Simulation summary

(11-20) IrCo3Ni2 surface in P3m1, trigonal, 7.7 Å film by r2SCAN -> near-Fermi-level density of states (DOS, window half-width ≈ 0.2 eV) 0.828 states/eV per atom, spin polarization ratio near the Fermi energy -59.45 %, largest local magnetic moment (spin contribution) 2.168 μB
Y3Zn2Si4 in C2/m, monoclinic by optB88-vdW -> near-Fermi-level density of states (DOS, window half-width ≈ 0.2 eV) 0.316 states/eV per atom
CuZn2Al in Pmmn, orthorhombic by LDA -> near-Fermi-level density of states (DOS, window half-width ≈ 0.2 eV) 0.202 states/eV per atom
Au3Cu in P6_3/mmc, hexagonal by r2SCAN -> near-Fermi-level density of states (DOS, window half-width ≈ 0.2 eV) 0.300 states/eV per atom
CaMnRuSi2 in I-4m2, tetragonal by BEEF-vdW -> near-Fermi-level density of states (DOS, window half-width ≈ 0.2 eV) 0.476 states/eV per atom, spin polarization ratio near the Fermi energy -3.73 %, largest local magnetic moment (spin contribution) 2.629 μB
(001) Ru2Rh3Pt4 surface in C2/m, monoclinic, 11.6 Å film by mBEEF -> near-Fermi-level density of states (DOS, window half-width ≈ 0.2 eV) 1.190 states/eV per atom
CoPt2Ni, (100) film, about 9 Å thick ({110} on the underlying tetragonal axes), with Sn for the outermost Pt by PBEsol -> near-Fermi-level density of states (DOS, window half-width ≈ 0.2 eV) 1.206 states/eV per atom, spin polarization ratio near the Fermi energy -48.63 %, largest local magnetic moment (spin contribution) 1.794 μB
YMnFeSi2 in I-4m2 by LDA -> near-Fermi-level density of states (DOS, window half-width ≈ 0.2 eV) 0.582 states/eV per atom, spin polarization ratio near the Fermi energy -25.79 %, largest local magnetic moment (spin contribution) 1.881 μB
YZrBi in I4/mmm, (100) surface, 6.4 Å film by HSE06 (remark: doubtful) -> near-Fermi-level density of states (DOS, window half-width ≈ 0.2 eV) 0.972 states/eV per atom
AlSn4 in Ccce, (001) surface, 9.9 Å film by EV93 -> near-Fermi-level density of states (DOS, window half-width ≈ 0.2 eV) 0.446 states/eV per atom
Sc2Pt4AlSi in Amm2, orthorhombic by r2SCAN -> near-Fermi-level density of states (DOS, window half-width ≈ 0.2 eV) 0.299 states/eV per atom
Mg2LaAs2, (10-11) film, about 10 Å thick (on the ordered crystal's own axes) by PBEsol -> near-Fermi-level density of states (DOS, window half-width ≈ 0.2 eV) 0.470 states/eV per atom